r2SCAN+rVV10 run on pristine Cu(111), reaction Si2Cl6 → Si(SiCl3)Cl2* + Cl* at a full inhibitor layer of butanethiol (bound by BuSH → C4H9S* + ½ H2; 6.1 per nm²), less one molecule per cell,, simulation cell cross-section 1.48 nm² finished: net Bader charge of the reacting Cu atom at the TS = 0.06 e, net Bader charge of the reacting Si atom at the TS = 1.91 e, net Bader charge of the reacting Cl atom at the TS = -0.71 e